DFT results

At the r2SCAN level, a Zn$_4$Al(01$\bar{1}$2) slab (#166) shows a work function of 4.20 eV.
According to r2SCAN, a CoIr$_3$(112) slab (#139) has a work function of 5.26 eV.
At the PBEsol level, the (331) surface of C15 YIr2 (Fd-3m) shows a work function of 3.72 eV.
At the r2SCAN level, the (0001) surface of NiRh3Cd2 (R-3m) (no spin) shows a work function of 3.92 eV.